- YSb3Se6(10-2) surface (space group No. 11): r2SCAN+rVV10 surface energy 0.28 J/m²
- Ti5Si4(302) surface (space group No. 92): DFT (r2SCAN) surface energy 2.14 J/m²
- K2NaOBr (space group P4/mmm), (310) surface: DFT (r2SCAN) surface energy 0.34 J/m²
- Pm4Si3(332) surface (space group No. 220): DFT (r2SCAN) surface energy 1.24 J/m²